First-principles data

BiSb3Se2Te4 [Pm] | HSE06+D3(BJ) | ΔH_mix relative to Sb2SeTe2 (R-3m) and Bi2SeTe2 (R-3m) 1.615 meV atom⁻¹
BiSbSeTe2 [P2/m] | HSE06+D3(BJ) | ΔH_mix relative to Sb2SeTe2 (R-3m) and Bi2SeTe2 (R-3m) 1.976 meV atom⁻¹